DFT results

compound & symmetry & theory & result & measured \\
\hline
Cs3CuGeTe4 & P212121 & DFT (r2SCAN) & ρ 4.66 g/cc; energy relative to the most stable decomposition products 44 meV/atom; atomization energy per atom 2.87 eV/atom & - \\
Al$_2$Cr$_3$Ge$_4$ & Pmmn & DFT (r2SCAN) & ρ 5.89 g/cc; energy relative to the most stable decomposition products 80 meV/atom; atomization energy per atom 3.71 eV/atom; Fermi-level density of states 0.47 per eV per atom & - \\
LiCa2MgN2 & R3m & DFT (r2SCAN) & ρ 2.27 g/cc; energy relative to the most stable decomposition products 24 meV/atom; atomization energy per atom 3.65 eV/atom; Fermi-level density of states 0.13 per eV per atom & - \\
diplatinum silicide & P6$_3$/mmc & DFT (r2SCAN) & ρ 15.46 g/cc; energy relative to the most stable decomposition products 330 meV/atom; atomization energy per atom 5.78 eV/atom; Fermi-level density of states 0.39 per eV per atom & Pt2Si (I4/mmm): density 16.268 g/cm³ (X-ray) \\
CP$_3$Ti$_4$ & P$\bar{3}$m1 & DFT (r2SCAN) & ρ 4.40 g/cc; energy relative to the most stable decomposition products 54 meV/atom; atomization energy per atom 5.74 eV/atom; Fermi-level density of states 0.44 per eV per atom & - \\
As$_4$Br$_6$CdHg$_6$ & Pa$\bar{3}$ & r2SCAN+rVV10 & ρ 7.29 g/cc; energy relative to the most stable decomposition products -22 meV/atom; atomization energy per atom 2.04 eV/atom & - \\
Co$_3$Cm$_5$NbO$_{13}$ & P2$_1$ & r2SCAN+U & ρ 10.09 g/cc; energy relative to the most stable decomposition products 24 meV/atom & - \\
Ga$_2$N$_4$SiZn & I$\bar{4}$2m & DFT (r2SCAN) & ρ 5.56 g/cc; energy relative to the most stable decomposition products 11 meV/atom; atomization energy per atom 4.67 eV/atom & - \\
CuSe$_4$Tl & P2$_1$/c & r2SCAN+rVV10 & ρ 6.54 g/cc; energy relative to the most stable decomposition products 20 meV/atom; atomization energy per atom 3.06 eV/atom & - \\
Br$_8$ErRb$_5$ & C2/m & r2SCAN+rVV10 & ρ 3.61 g/cc; energy relative to the most stable decomposition products 62 meV/atom & - \\
Ca$_4$F$_{15}$H$_4$O$_8$Tm$_9$ & P6$_3$mc & DFT (r2SCAN) & ρ 7.10 g/cc; energy relative to the most stable decomposition products 16 meV/atom & - \\
BaSnTe$_4$Tl$_2$ & P$\bar{4}$2$_1$c & r2SCAN+rVV10 & ρ 6.90 g/cc; energy relative to the most stable decomposition products -3 meV/atom; atomization energy per atom 3.32 eV/atom & - \\
Na2CdSiO4 & Pc & DFT (r2SCAN) & ρ 3.79 g/cc; energy relative to the most stable decomposition products 6 meV/atom; atomization energy per atom 4.63 eV/atom & - \\
calcium perrhenate & P2$_1$3 & DFT (r2SCAN) & ρ 4.02 g/cc; energy relative to the most stable decomposition products 6 meV/atom; atomization energy per atom 5.78 eV/atom & CaRe2O8 (phase not stated): density 4.94 g/cm³ \\
Zn2SiSe4 & I-42m & r2SCAN+rVV10 & ρ 4.79 g/cc; energy relative to the most stable decomposition products 5 meV/atom; atomization energy per atom 3.40 eV/atom & - \\
KCuO2 & I41/amd & r2SCAN+U & ρ 2.88 g/cc; energy relative to the most stable decomposition products 64 meV/atom & - \\
GeHfO$_6$Sn & P4$_2$nm & DFT (r2SCAN) & ρ 7.61 g/cc; energy relative to the most stable decomposition products 78 meV/atom; atomization energy per atom 5.82 eV/atom & - \\
CMoNTa & P3m1 & DFT (r2SCAN) & ρ 11.85 g/cc; energy relative to the most stable decomposition products 81 meV/atom; atomization energy per atom 7.18 eV/atom; Fermi-level density of states 0.11 per eV per atom & - \\
N$_5$Y$_4$Zr & I4/m & r2SCAN+rVV10 & ρ 6.17 g/cc; energy relative to the most stable decomposition products 9 meV/atom; atomization energy per atom 6.78 eV/atom; Fermi-level density of states 0.14 per eV per atom & - \\
Ga$_2$La$_3$Pd$_6$ & Im$\bar{3}$m & DFT (r2SCAN) & ρ 8.89 g/cc; energy relative to the most stable decomposition products 47 meV/atom; atomization energy per atom 4.67 eV/atom; Fermi-level density of states 0.64 per eV per atom & - \\
LaNa$_3$O$_{12}$Ta$_4$ & Im$\bar{3}$ & DFT (PBEsol) & ρ 7.71 g/cc; Fermi-level density of states 0.19 per eV per atom & - \\
BiSb$_2$Sc$_3$ & Immm & DFT (r2SCAN) & ρ 6.25 g/cc; energy relative to the most stable decomposition products 7 meV/atom; atomization energy per atom 4.27 eV/atom; Fermi-level density of states 0.15 per eV per atom & - \\
InNTi$_2$ MAX phase & - & DFT (r2SCAN) & ρ 6.52 g/cc; energy relative to the most stable decomposition products -52 meV/atom; atomization energy per atom 5.34 eV/atom; Fermi-level density of states 0.55 per eV per atom & density 6.54 g/cm³ (theoretical density from lattice parameters) \\
Pt2HgIn3 & Pn-3m & r2SCAN+rVV10 & ρ 11.97 g/cc; energy relative to the most stable decomposition products 60 meV/atom; atomization energy per atom 3.92 eV/atom; Fermi-level density of states 0.39 per eV per atom & - \\
calcium nitride & C2/m & DFT (r2SCAN) & ρ 2.88 g/cc; energy relative to the most stable decomposition products 39 meV/atom; atomization energy per atom 4.08 eV/atom & Ca3N2 (β, pseudohexagonal): density 2.67 g/cm³ (theoretical density) \\
Mg13Ni10O24 & P-1 & r2SCAN+U & ρ 4.86 g/cc; energy relative to the most stable decomposition products 22 meV/atom & - \\
kesterite-type Ag$_2$GeS$_4$Zn & - & DFT (r2SCAN) & ρ 4.66 g/cc; energy relative to the most stable decomposition products -19 meV/atom; atomization energy per atom 3.33 eV/atom & Ag2GeS4Zn (tetragonal): density 4.6799 g/cm³ (calculated from X-ray cell) \\
LiNRa & P2$_1$3 & r2SCAN+rVV10 & ρ 7.54 g/cc; energy relative to the most stable decomposition products 34 meV/atom; atomization energy per atom 3.13 eV/atom & - \\
ordered K$_2$BaYSe$_3$I$_{0.5}$Br$_{0.5}$ & Pm & DFT (r2SCAN) & ρ 4.00 g/cc; energy relative to the most stable decomposition products 63 meV/atom; atomization energy per atom 4.12 eV/atom & - \\
AlKO$_8$V$_3$ & Cm & r2SCAN+U & ρ 4.09 g/cc; energy relative to the most stable decomposition products 24 meV/atom & - \\
B$_4$TaTi$_2$ & Imm2 & DFT (r2SCAN) & ρ 7.69 g/cc; energy relative to the most stable decomposition products 1 meV/atom; atomization energy per atom 7.01 eV/atom; Fermi-level density of states 0.26 per eV per atom & - \\
Al$_{12}$Ga$_{12}$Os$_7$ & Pm$\bar{3}$ & DFT (r2SCAN) & ρ 8.71 g/cc; energy relative to the most stable decomposition products 93 meV/atom; atomization energy per atom 4.63 eV/atom & - \\